Relaxed structures from a DFT study of Ga on In's site next to Ga on In's site in In2O3 (Ia-3)

They can include metastable forms and reference structures, such as a clean host or a free molecule. Learned potentials proposed many of the starting structures, and made any amorphous part.

A periodic cell (Ga2In62O96, charge +1, net moment 1 μB), relaxed in HSE06:
160
Lattice="-10.1395 0 10.1395 -10.1395 0 -10.1395 0 -10.1395 -10.1395" pbc="T T T"
In -10.529 -10.131 -17.726
O -8.989 -9.03 -16.774
O -11.822 -8.889 -16.411
In -10.179 -7.62 -15.573
In -7.618 -9.797 -15.206
O -13.639 -8.944 -14.072
O -9.036 -8.573 -14.019
O -11.254 -6.633 -14.028
O -6.265 -9.025 -13.642
In -12.673 -7.596 -12.666
In -7.599 -7.605 -12.667
In -10.475 -5.064 -12.672
O -11.326 -9.015 -11.701
O -8.935 -6.186 -11.7
O -3.922 -8.652 -11.286
O -14.092 -8.568 -11.327
O -6.144 -6.648 -11.323
O -11.7 -6.247 -11.256
O -11.26 -3.482 -11.329
O -8.555 -8.945 -11.238
In -10.13 -7.601 -10.478
Ga -2.67 -9.885 -10.225
In -12.674 -9.793 -10.135
In -7.583 -5.417 -10.134
In -12.676 -4.71 -10.141
In -15.216 -7.604 -9.794
In -4.978 -7.592 -9.78
In -10.155 -2.489 -9.803
O -11.764 -0.965 -9.101
O -16.792 -8.946 -9.023
O -6.522 -8.948 -9.025
O -13.648 -6.248 -9.023
O -8.582 -3.874 -9.031
O -14.092 -3.488 -8.95
O -11.255 -8.565 -8.944
O -8.998 -6.64 -8.94
O -3.398 -6.321 -8.921
O -1.037 -8.253 -8.749
O -14.024 -9.02 -8.567
O -3.599 -9.014 -8.634
O -16.421 -6.188 -8.575
O -6.218 -6.196 -8.576
O -11.336 -3.864 -8.576
O -8.986 -1.105 -8.57
In -10.479 -10.136 -7.603
In -5.356 -10.124 -7.623
In -17.759 -7.61 -7.599
In -12.676 -7.599 -7.606
In -7.576 -7.603 -7.603
In -14.871 -5.065 -7.602
In -9.797 -5.053 -7.613
In -4.698 -5.093 -7.586
In -12.702 -2.489 -7.628
In -7.611 -2.539 -7.608
Ga -2.57 -7.559 -7.537
O -1.259 -6.256 -6.708
O -8.93 -9.02 -6.637
O -11.334 -6.166 -6.643
O -16.413 -3.962 -6.636
O -6.258 -3.965 -6.638
O -14.021 -1.099 -6.644
O -16.346 -8.574 -6.26
O -6.158 -8.585 -6.279
O -3.884 -6.745 -6.315
O -14.099 -6.636 -6.26
O -9.032 -3.495 -6.268
O -11.278 -1.544 -6.283
O -11.705 -8.939 -6.187
O -18.751 -6.269 -6.192
O -8.572 -6.264 -6.191
O -13.647 -3.863 -6.195
O -3.504 -3.905 -6.177
O -6.645 -1.195 -6.187
In -10.138 -7.601 -5.416
In -15.219 -2.538 -5.411
In -5.076 -2.542 -5.412
In -7.608 -9.812 -5.072
In -12.686 -5.415 -5.069
In -2.518 -5.433 -5.082
In -17.756 -4.734 -5.071
In -7.607 -4.727 -5.075
In -12.691 -0.319 -5.075
In -15.217 -7.604 -4.723
In -5.052 -7.622 -4.737
In -10.149 -2.529 -4.735
O -16.783 -6.267 -3.954
O -6.626 -6.274 -3.972
O -11.713 -3.876 -3.962
O -1.561 -3.872 -3.956
O -8.581 -1.196 -3.955
O -13.638 -8.951 -3.932
O -9.057 -8.586 -3.855
O -11.27 -6.664 -3.861
O -16.325 -3.511 -3.874
O -6.191 -3.506 -3.876
O -14.096 -1.562 -3.882
O -3.954 -1.57 -3.863
O -6.269 -9.032 -3.516
O -14.018 -6.203 -3.491
O -3.875 -6.182 -3.53
O -19.083 -3.953 -3.499
O -8.952 -3.955 -3.515
O -11.339 -1.108 -3.52
In -7.601 -7.608 -2.556
In -10.494 -5.062 -2.553
In -12.692 -7.63 -2.503
In -15.55 -5.072 -2.532
In -5.413 -5.071 -2.546
In -17.737 -2.535 -2.536
In -12.678 -2.535 -2.533
In -7.614 -2.54 -2.537
In -2.533 -2.528 -2.532
In -14.868 -0.002 -2.528
In -9.796 0.001 -2.531
In -4.739 -0.01 -2.54
O -8.944 -6.173 -1.58
O -14.004 -3.968 -1.552
O -3.88 -3.935 -1.571
O -16.405 -1.113 -1.558
O -6.257 -1.127 -1.568
O -11.425 -9.119 -1.304
O -6.191 -6.641 -1.202
O -11.253 -3.515 -1.191
O -19.155 -1.561 -1.19
O -9.019 -1.562 -1.192
O -8.604 -8.938 -1.124
O -11.716 -6.276 -1.134
O -16.77 -3.877 -1.113
O -6.638 -3.881 -1.12
O -13.643 -1.197 -1.11
O -3.488 -1.158 -1.063
In -10.136 -7.574 -0.408
In -15.206 -2.543 -0.336
In -5.082 -2.539 -0.344
In -7.604 -5.412 -0.005
In -12.662 -4.743 0.024
In -17.749 -0.342 0.002
In -7.583 -0.338 0.006
In -10.135 -2.533 0.343
O -8.58 -3.895 1.12
O -11.704 -1.191 1.123
O -9.065 -6.674 1.194
O -14.091 -3.531 1.2
O -16.335 -1.568 1.196
O -6.174 -1.56 1.199
O -11.332 -3.945 1.573
O -8.935 -1.11 1.565
In -9.824 -5.085 2.536
In -12.675 -2.536 2.54
In -7.607 -2.536 2.54
In -15.561 -0.002 2.538
O -14.022 -1.128 3.512
O -9.037 -3.512 3.874
O -11.26 -1.561 3.887
O -6.626 -1.193 3.947
In -12.676 -0.339 5.068
In -10.137 -2.53 5.418
O -8.585 -1.195 6.196
O -11.346 -1.086 6.658
In -9.825 -0.008 7.645

A periodic cell (Ga2In62O96), relaxed in HSE06:
160
Lattice="-10.1395 0 10.1395 -10.1395 0 -10.1395 0 -10.1395 -10.1395" pbc="T T T"
In -10.558 -10.078 -17.804
O -8.987 -9.028 -16.797
O -11.82 -8.888 -16.427
In -10.182 -7.628 -15.601
In -7.615 -9.793 -15.209
O -13.639 -8.948 -14.083
O -9.032 -8.573 -14.034
O -11.252 -6.645 -14.046
O -6.249 -9.027 -13.625
In -9.795 -10.136 -12.68
In -12.676 -7.599 -12.68
In -7.6 -7.607 -12.673
In -10.485 -5.067 -12.687
In -4.693 -10.123 -12.626
O -11.331 -9.016 -11.709
O -8.941 -6.185 -11.709
O -8.57 -8.945 -11.255
O -14.092 -8.569 -11.33
O -6.156 -6.654 -11.32
O -11.707 -6.251 -11.268
O -11.253 -3.492 -11.333
O -3.863 -8.603 -11.238
In -10.136 -7.6 -10.487
In -12.675 -9.792 -10.14
Ga -2.553 -9.752 -10.111
In -7.59 -5.417 -10.135
In -12.674 -4.71 -10.142
In -15.212 -7.602 -9.793
In -5.01 -7.609 -9.76
In -10.162 -2.49 -9.801
O -11.781 -1.061 -9.101
O -16.779 -8.948 -9.02
O -6.606 -8.941 -9.024
O -13.637 -6.253 -9.025
O -8.579 -3.87 -9.03
O -11.255 -8.566 -8.948
O -1.278 -8.492 -8.948
O -9.015 -6.632 -8.947
O -3.409 -6.325 -8.936
O -14.093 -3.495 -8.947
O -14.02 -9.022 -8.566
O -3.781 -9.026 -8.562
O -16.403 -6.188 -8.571
O -6.233 -6.192 -8.571
O -11.336 -3.893 -8.576
O -8.985 -1.098 -8.58
In -5.383 -10.122 -7.614
In -17.753 -7.605 -7.603
In -12.675 -7.6 -7.604
In -7.598 -7.604 -7.605
Ga -2.541 -7.624 -7.639
In -14.864 -5.065 -7.602
In -9.799 -5.053 -7.613
In -4.692 -5.113 -7.581
In -12.693 -2.488 -7.631
In -7.613 -2.533 -7.609
O -1.247 -6.275 -6.747
O -8.948 -9.02 -6.634
O -11.334 -6.173 -6.642
O -16.41 -3.96 -6.634
O -6.253 -3.964 -6.636
O -14.029 -1.119 -6.631
O -16.341 -8.574 -6.254
O -6.188 -8.575 -6.266
O -3.87 -6.751 -6.327
O -14.097 -6.641 -6.257
O -9.029 -3.496 -6.267
O -11.264 -1.527 -6.295
O -11.713 -8.943 -6.183
O -18.741 -6.268 -6.187
O -8.576 -6.259 -6.191
O -13.64 -3.871 -6.193
O -3.5 -3.905 -6.18
O -6.644 -1.195 -6.187
In -10.139 -7.601 -5.414
In -15.214 -2.538 -5.411
In -5.069 -2.541 -5.405
In -7.609 -9.802 -5.065
In -2.51 -5.455 -5.114
In -12.68 -5.414 -5.064
In -17.753 -4.734 -5.072
In -7.603 -4.725 -5.072
In -12.686 -0.319 -5.095
In -15.207 -7.61 -4.713
In -5.052 -7.613 -4.747
In -10.148 -2.519 -4.744
O -16.777 -6.267 -3.953
O -6.627 -6.267 -3.964
O -11.703 -3.872 -3.96
O -1.569 -3.883 -3.96
O -8.573 -1.194 -3.953
O -13.631 -8.947 -3.923
O -9.042 -8.58 -3.862
O -11.259 -6.647 -3.869
O -16.323 -3.512 -3.873
O -6.184 -3.501 -3.874
O -14.093 -1.564 -3.878
O -3.953 -1.561 -3.851
O -6.265 -9.022 -3.505
O -14.009 -6.201 -3.488
O -3.873 -6.18 -3.532
O -19.082 -3.957 -3.504
O -8.945 -3.948 -3.511
O -11.338 -1.103 -3.525
In -12.659 -7.627 -2.502
In -7.611 -7.603 -2.535
In -15.547 -5.078 -2.529
In -10.478 -5.066 -2.538
In -5.405 -5.063 -2.539
In -17.741 -2.536 -2.538
In -12.673 -2.534 -2.537
In -7.6 -2.534 -2.531
In -2.523 -2.5 -2.51
In -14.867 -0.003 -2.534
O -8.953 -6.191 -1.562
O -14.006 -3.965 -1.555
O -3.872 -3.917 -1.567
O -16.402 -1.118 -1.56
O -6.246 -1.111 -1.559
O -11.39 -9.106 -1.442
O -6.181 -6.633 -1.199
O -11.254 -3.505 -1.192
O -19.158 -1.567 -1.197
O -9.018 -1.56 -1.194
O -8.596 -8.938 -1.103
O -11.702 -6.262 -1.125
O -16.77 -3.882 -1.115
O -6.625 -3.871 -1.113
O -13.643 -1.197 -1.112
O -3.449 -1.097 -1.033
In -10.181 -7.614 -0.314
In -15.206 -2.545 -0.338
In -5.05 -2.5 -0.337
In -7.607 -5.413 -0.006
In -12.665 -4.75 0.021
In -17.751 -0.342 0.001
In -7.596 -0.339 0.006
In -10.138 -2.533 0.343
O -8.579 -3.883 1.116
O -11.712 -1.191 1.119
O -9.025 -6.652 1.189
O -14.095 -3.536 1.199
O -16.332 -1.569 1.195
O -6.184 -1.559 1.202
O -11.332 -3.944 1.569
O -8.947 -1.112 1.566
In -9.818 -5.093 2.524
In -12.679 -2.541 2.537
In -7.609 -2.536 2.538
In -15.56 -0.002 2.539
In -10.487 0.001 2.537
O -14.023 -1.128 3.513
O -9.038 -3.515 3.871
O -11.264 -1.565 3.878
O -6.636 -1.192 3.953
In -12.678 -0.344 5.076
In -10.143 -2.539 5.414
O -8.582 -1.195 6.192
O -11.333 -1.107 6.636
In -9.819 0.001 7.635

A periodic cell (Ga2In62O96, charge +1, net moment 1 μB), relaxed in DD-r2SCAN (23.2% exact exchange):
160
Lattice="-10.079 0 10.079 -10.079 0 -10.079 0 -10.079 -10.079" pbc="T T T"
In -10.463 -10.076 -17.618
O -8.934 -8.977 -16.677
O -11.755 -8.837 -16.315
In -10.119 -7.576 -15.48
In -7.573 -9.739 -15.116
O -13.556 -8.889 -13.991
O -8.985 -8.522 -13.935
O -11.183 -6.593 -13.944
O -6.23 -8.975 -13.561
In -12.597 -7.551 -12.591
In -7.554 -7.559 -12.593
In -10.411 -5.034 -12.597
O -11.261 -8.964 -11.632
O -8.878 -6.146 -11.631
O -14.01 -8.518 -11.262
O -6.103 -6.611 -11.258
O -11.189 -3.461 -11.264
O -8.504 -8.889 -11.17
O -3.9 -8.604 -11.219
O -11.629 -6.212 -11.187
In -10.069 -7.556 -10.415
Ga -2.658 -9.832 -10.161
In -12.597 -9.736 -10.074
In -7.537 -5.384 -10.073
In -12.599 -4.684 -10.08
In -15.122 -7.558 -9.735
In -4.949 -7.547 -9.722
In -10.094 -2.473 -9.745
O -16.69 -8.89 -8.972
O -6.485 -8.891 -8.976
O -13.562 -6.214 -8.971
O -8.53 -3.848 -8.982
O -11.694 -0.962 -9.046
O -11.184 -8.514 -8.888
O -8.947 -6.6 -8.885
O -3.373 -6.29 -8.867
O -14.01 -3.468 -8.894
O -1.028 -8.204 -8.695
O -3.577 -8.967 -8.58
O -13.937 -8.97 -8.515
O -6.182 -6.156 -8.525
O -16.319 -6.148 -8.522
O -11.27 -3.844 -8.524
O -8.929 -1.096 -8.518
In -10.415 -10.075 -7.557
In -5.319 -10.061 -7.579
In -17.65 -7.562 -7.554
In -12.599 -7.554 -7.559
In -7.531 -7.559 -7.559
In -14.78 -5.035 -7.556
In -9.74 -5.024 -7.569
In -12.625 -2.474 -7.583
In -7.564 -2.525 -7.564
Ga -2.562 -7.519 -7.49
In -4.67 -5.065 -7.539
O -1.253 -6.224 -6.675
O -8.874 -8.968 -6.597
O -11.268 -6.127 -6.602
O -16.316 -3.941 -6.596
O -6.222 -3.945 -6.6
O -13.933 -1.091 -6.602
O -3.863 -6.709 -6.279
O -16.245 -8.523 -6.225
O -6.118 -8.533 -6.245
O -14.016 -6.598 -6.224
O -18.638 -6.234 -6.151
O -8.52 -6.229 -6.152
O -13.562 -3.839 -6.155
O -8.98 -3.475 -6.234
O -11.206 -1.538 -6.245
O -11.635 -8.884 -6.146
O -3.482 -3.881 -6.137
O -6.606 -1.191 -6.147
In -10.077 -7.556 -5.382
In -15.126 -2.522 -5.378
In -5.045 -2.528 -5.379
In -2.5 -5.401 -5.054
In -7.562 -9.753 -5.042
In -12.61 -5.384 -5.036
In -17.649 -4.706 -5.041
In -7.561 -4.7 -5.045
In -12.614 -0.318 -5.043
In -15.124 -7.56 -4.695
In -5.022 -7.577 -4.708
In -10.088 -2.515 -4.707
O -6.585 -6.239 -3.952
O -13.556 -8.897 -3.909
O -16.682 -6.232 -3.934
O -11.643 -3.852 -3.94
O -1.552 -3.847 -3.936
O -6.151 -3.485 -3.851
O -14.013 -1.554 -3.854
O -8.529 -1.192 -3.934
O -9.006 -8.535 -3.828
O -11.2 -6.628 -3.833
O -16.224 -3.49 -3.849
O -3.934 -1.562 -3.837
O -6.232 -8.982 -3.494
O -13.93 -6.166 -3.467
O -3.848 -6.143 -3.51
O -18.966 -3.932 -3.478
O -8.896 -3.935 -3.494
O -11.273 -1.099 -3.498
In -12.614 -7.589 -2.485
In -7.554 -7.563 -2.54
In -15.455 -5.042 -2.517
In -10.43 -5.033 -2.538
In -5.378 -5.042 -2.53
In -17.631 -2.519 -2.521
In -12.601 -2.522 -2.516
In -7.569 -2.526 -2.522
In -2.518 -2.514 -2.517
In -14.778 -0.003 -2.512
In -9.737 0 -2.516
In -4.712 -0.012 -2.524
O -8.886 -6.133 -1.575
O -3.854 -3.917 -1.561
O -6.222 -1.119 -1.558
O -13.917 -3.95 -1.541
O -16.307 -1.104 -1.549
O -11.358 -9.07 -1.284
O -6.15 -6.602 -1.196
O -11.182 -3.495 -1.184
O -19.043 -1.552 -1.185
O -8.967 -1.553 -1.186
O -8.549 -8.883 -1.113
O -11.644 -6.243 -1.121
O -16.668 -3.853 -1.104
O -6.598 -3.856 -1.111
O -13.56 -1.193 -1.1
O -3.467 -1.156 -1.052
In -10.069 -7.526 -0.404
In -15.114 -2.53 -0.333
In -5.052 -2.526 -0.341
In -7.557 -5.38 -0.002
In -12.585 -4.718 0.025
In -17.641 -0.34 0.002
In -7.537 -0.335 0.007
In -10.073 -2.518 0.341
O -8.527 -3.866 1.111
O -11.634 -1.187 1.114
O -9.004 -6.63 1.185
O -14.01 -3.513 1.196
O -16.233 -1.56 1.191
O -6.131 -1.55 1.195
O -11.265 -3.925 1.565
O -8.879 -1.099 1.556
In -9.764 -5.055 2.519
In -12.599 -2.522 2.525
In -7.56 -2.519 2.525
In -15.466 -0.003 2.523
O -13.936 -1.119 3.49
O -8.986 -3.491 3.849
O -11.19 -1.552 3.862
O -6.585 -1.187 3.926
In -12.601 -0.337 5.038
In -10.075 -2.514 5.385
O -8.534 -1.189 6.157
O -11.281 -1.076 6.62
In -9.768 -0.007 7.601

A periodic cell (Ga2In62O96), relaxed in DD-r2SCAN (23.2% exact exchange):
160
Lattice="-10.079 0 10.079 -10.079 0 -10.079 0 -10.079 -10.079" pbc="T T T"
In -10.494 -10.017 -17.698
O -8.931 -8.978 -16.695
O -11.752 -8.834 -16.328
In -10.122 -7.585 -15.506
In -7.57 -9.737 -15.118
O -13.557 -8.893 -14.001
O -11.182 -6.606 -13.959
O -8.981 -8.522 -13.948
O -6.214 -8.977 -13.543
In -9.738 -10.077 -12.603
In -12.601 -7.554 -12.603
In -7.555 -7.563 -12.597
In -10.422 -5.037 -12.61
In -4.667 -10.062 -12.549
O -11.266 -8.966 -11.639
O -8.885 -6.146 -11.638
O -14.01 -8.519 -11.264
O -6.115 -6.617 -11.255
O -11.183 -3.472 -11.267
O -8.519 -8.89 -11.184
O -3.842 -8.553 -11.173
O -11.637 -6.217 -11.197
In -10.076 -7.555 -10.423
In -12.599 -9.735 -10.078
In -7.544 -5.385 -10.075
In -12.598 -4.684 -10.081
Ga -2.539 -9.698 -10.049
In -15.121 -7.557 -9.735
In -4.979 -7.564 -9.702
In -10.102 -2.475 -9.742
O -16.678 -8.893 -8.968
O -6.565 -8.886 -8.973
O -13.555 -6.219 -8.974
O -8.528 -3.845 -8.98
O -11.711 -1.056 -9.05
O -11.185 -8.516 -8.891
O -1.268 -8.439 -8.891
O -8.964 -6.593 -8.891
O -3.386 -6.292 -8.884
O -14.011 -3.475 -8.891
O -13.933 -8.973 -8.514
O -3.753 -8.979 -8.513
O -6.198 -6.153 -8.52
O -16.307 -6.149 -8.519
O -11.27 -3.873 -8.524
O -8.928 -1.089 -8.527
In -5.348 -10.062 -7.569
In -17.646 -7.561 -7.556
In -12.599 -7.556 -7.558
In -7.553 -7.56 -7.56
Ga -2.525 -7.58 -7.593
In -14.775 -5.035 -7.556
In -9.742 -5.024 -7.568
In -12.616 -2.473 -7.585
In -7.568 -2.519 -7.563
In -4.664 -5.085 -7.534
O -1.242 -6.238 -6.709
O -8.892 -8.97 -6.594
O -11.269 -6.134 -6.602
O -16.314 -3.94 -6.594
O -6.218 -3.945 -6.597
O -13.943 -1.111 -6.591
O -3.847 -6.717 -6.292
O -11.192 -1.518 -6.26
O -16.24 -8.524 -6.218
O -6.148 -8.525 -6.231
O -14.015 -6.602 -6.222
O -8.524 -6.225 -6.152
O -13.557 -3.846 -6.154
O -8.977 -3.476 -6.232
O -11.643 -8.888 -6.143
O -18.63 -6.234 -6.146
O -3.48 -3.881 -6.14
O -6.604 -1.191 -6.146
In -10.078 -7.556 -5.38
In -15.123 -2.523 -5.378
In -5.038 -2.527 -5.371
In -2.494 -5.422 -5.084
In -12.609 -0.317 -5.064
In -7.563 -9.745 -5.034
In -12.604 -5.382 -5.033
In -17.647 -4.708 -5.042
In -7.558 -4.699 -5.041
In -15.115 -7.566 -4.685
In -5.021 -7.569 -4.72
In -10.087 -2.505 -4.716
O -13.55 -8.892 -3.902
O -16.676 -6.233 -3.932
O -6.587 -6.233 -3.943
O -1.561 -3.858 -3.939
O -11.633 -3.848 -3.939
O -14.011 -1.556 -3.852
O -8.521 -1.19 -3.932
O -8.991 -8.529 -3.836
O -11.189 -6.61 -3.843
O -16.223 -3.492 -3.848
O -6.145 -3.482 -3.848
O -3.933 -1.553 -3.824
O -6.229 -8.972 -3.484
O -13.923 -6.163 -3.466
O -3.847 -6.14 -3.512
O -18.966 -3.936 -3.482
O -8.89 -3.928 -3.489
O -11.272 -1.094 -3.503
In -12.582 -7.584 -2.486
In -7.565 -7.559 -2.52
In -15.453 -5.048 -2.514
In -10.415 -5.038 -2.522
In -5.371 -5.034 -2.524
In -17.635 -2.521 -2.522
In -12.597 -2.521 -2.521
In -7.555 -2.52 -2.515
In -2.508 -2.484 -2.494
In -14.779 -0.003 -2.518
O -8.897 -6.152 -1.552
O -3.846 -3.897 -1.558
O -16.306 -1.109 -1.55
O -13.919 -3.946 -1.545
O -6.211 -1.102 -1.549
O -11.326 -9.061 -1.428
O -6.141 -6.595 -1.194
O -11.184 -3.486 -1.186
O -19.046 -1.559 -1.191
O -8.967 -1.552 -1.188
O -8.545 -8.883 -1.093
O -11.632 -6.229 -1.115
O -16.67 -3.858 -1.106
O -6.585 -3.846 -1.103
O -13.561 -1.193 -1.102
O -3.428 -1.092 -1.021
In -10.12 -7.57 -0.31
In -15.114 -2.532 -0.334
In -5.02 -2.486 -0.334
In -7.561 -5.381 -0.005
In -12.59 -4.725 0.022
In -17.644 -0.34 0.001
In -7.551 -0.337 0.007
In -10.078 -2.519 0.341
O -8.528 -3.859 1.107
O -11.642 -1.187 1.111
O -8.973 -6.614 1.185
O -14.014 -3.517 1.195
O -16.231 -1.561 1.191
O -6.144 -1.551 1.198
O -11.267 -3.925 1.561
O -8.892 -1.103 1.558
In -9.76 -5.064 2.51
In -12.604 -2.527 2.522
In -7.563 -2.522 2.524
In -15.466 -0.004 2.524
In -10.424 0 2.523
O -13.937 -1.12 3.493
O -8.988 -3.495 3.846
O -11.194 -1.557 3.853
O -6.596 -1.188 3.933
In -12.603 -0.342 5.046
In -10.082 -2.524 5.381
O -8.531 -1.191 6.153
O -11.268 -1.098 6.596
In -9.762 0 7.59

A periodic cell (Ga2In62O96, charge +1, net moment 1 μB), relaxed in r2SCAN:
160
Lattice="-10.1569 0 10.1569 -10.1569 0 -10.1569 0 -10.1569 -10.1569" pbc="T T T"
In -10.553 -10.12 -17.778
O -8.998 -9.047 -16.798
O -11.842 -8.895 -16.432
In -10.195 -7.636 -15.594
In -7.63 -9.817 -15.229
O -13.66 -8.959 -14.095
O -9.051 -8.587 -14.037
O -11.27 -6.646 -14.046
O -6.275 -9.044 -13.661
In -12.694 -7.609 -12.686
In -7.61 -7.619 -12.687
In -10.492 -5.073 -12.692
O -11.346 -9.033 -11.722
O -8.948 -6.196 -11.72
O -8.568 -8.961 -11.252
O -3.921 -8.665 -11.302
O -14.118 -8.582 -11.347
O -6.151 -6.662 -11.343
O -11.721 -6.26 -11.27
O -11.278 -3.488 -11.35
In -10.146 -7.615 -10.495
Ga -2.661 -9.896 -10.241
In -12.695 -9.81 -10.153
In -7.594 -5.425 -10.151
In -12.697 -4.719 -10.156
In -15.245 -7.62 -9.81
In -4.98 -7.6 -9.798
In -10.174 -2.49 -9.82
O -8.596 -3.877 -9.05
O -11.787 -0.977 -9.127
O -16.823 -8.959 -9.037
O -6.528 -8.963 -9.045
O -11.273 -8.578 -8.957
O -9.012 -6.653 -8.955
O -13.677 -6.26 -9.04
O -14.116 -3.492 -8.964
O -3.394 -6.334 -8.934
O -1.068 -8.281 -8.774
O -14.048 -9.038 -8.58
O -3.607 -9.041 -8.647
O -16.461 -6.197 -8.588
O -6.226 -6.207 -8.591
O -11.356 -3.875 -8.588
O -9.003 -1.1 -8.584
In -10.496 -10.155 -7.616
In -5.359 -10.142 -7.636
In -17.787 -7.627 -7.601
In -12.699 -7.613 -7.618
In -7.586 -7.617 -7.618
Ga -2.543 -7.568 -7.565
In -14.896 -5.072 -7.617
In -9.814 -5.063 -7.628
In -4.702 -5.108 -7.593
In -12.717 -2.488 -7.643
In -7.627 -2.541 -7.621
O -8.943 -9.038 -6.653
O -1.258 -6.258 -6.713
O -11.355 -6.177 -6.658
O -6.27 -3.975 -6.653
O -14.04 -1.099 -6.654
O -16.439 -3.971 -6.647
O -16.367 -8.59 -6.268
O -6.166 -8.598 -6.292
O -3.88 -6.765 -6.331
O -14.126 -6.648 -6.273
O -9.049 -3.501 -6.28
O -11.289 -1.536 -6.302
O -11.726 -8.955 -6.196
O -18.779 -6.28 -6.196
O -8.584 -6.276 -6.203
O -13.664 -3.867 -6.207
O -3.508 -3.91 -6.184
O -6.658 -1.2 -6.195
In -10.154 -7.614 -5.428
In -15.24 -2.542 -5.42
In -5.085 -2.548 -5.421
In -7.619 -9.827 -5.081
In -12.707 -5.423 -5.079
In -2.521 -5.444 -5.09
In -17.784 -4.742 -5.077
In -7.62 -4.737 -5.084
In -12.706 -0.315 -5.085
In -15.24 -7.618 -4.73
In -5.057 -7.635 -4.748
In -10.167 -2.53 -4.748
O -16.811 -6.279 -3.961
O -6.64 -6.287 -3.979
O -11.732 -3.881 -3.971
O -1.565 -3.88 -3.963
O -8.594 -1.202 -3.96
O -13.661 -8.968 -3.942
O -9.072 -8.6 -3.863
O -11.285 -6.677 -3.87
O -16.35 -3.515 -3.88
O -6.2 -3.512 -3.881
O -14.117 -1.565 -3.888
O -3.962 -1.576 -3.869
O -6.279 -9.047 -3.52
O -14.038 -6.214 -3.497
O -3.88 -6.192 -3.535
O -19.114 -3.961 -3.504
O -8.967 -3.967 -3.519
O -11.357 -1.109 -3.524
In -7.619 -7.623 -2.556
In -10.511 -5.074 -2.556
In -5.421 -5.081 -2.551
In -12.709 -7.648 -2.513
In -15.574 -5.081 -2.537
In -17.766 -2.538 -2.54
In -12.698 -2.54 -2.538
In -7.627 -2.547 -2.541
In -2.536 -2.532 -2.535
In -14.892 -0.002 -2.533
In -9.811 -0.001 -2.533
In -4.743 -0.011 -2.541
O -8.967 -6.191 -1.569
O -14.026 -3.976 -1.556
O -3.886 -3.944 -1.574
O -16.432 -1.112 -1.561
O -6.268 -1.131 -1.571
O -11.447 -9.147 -1.329
O -6.203 -6.655 -1.204
O -11.271 -3.521 -1.193
O -19.189 -1.567 -1.195
O -9.034 -1.569 -1.192
O -8.621 -8.953 -1.119
O -11.741 -6.289 -1.137
O -16.798 -3.884 -1.115
O -6.651 -3.889 -1.119
O -13.663 -1.2 -1.111
O -3.488 -1.157 -1.063
In -10.178 -7.604 -0.391
In -15.231 -2.548 -0.335
In -5.086 -2.542 -0.345
In -7.62 -5.424 -0.01
In -12.684 -4.753 0.022
In -17.781 -0.342 0.003
In -7.594 -0.341 0.007
In -10.154 -2.539 0.344
O -8.595 -3.912 1.124
O -11.725 -1.195 1.123
O -9.096 -6.697 1.21
O -14.118 -3.54 1.204
O -16.363 -1.572 1.199
O -6.182 -1.567 1.203
O -11.351 -3.952 1.577
O -8.949 -1.117 1.569
In -12.699 -2.542 2.544
In -7.616 -2.541 2.545
In -15.587 -0.005 2.543
In -9.844 -5.089 2.552
O -14.045 -1.13 3.515
O -9.05 -3.514 3.881
O -11.278 -1.568 3.89
O -6.634 -1.194 3.953
In -12.698 -0.342 5.075
In -10.154 -2.535 5.428
O -8.596 -1.197 6.204
O -11.365 -1.091 6.666
In -9.842 -0.009 7.655
